First-principles data

Formula & Symmetry & Theory & Conduction-band effective mass [m0] \\
\hline
NaSnAs & P3m1, No. 156 & PBEsol & 0.22 \\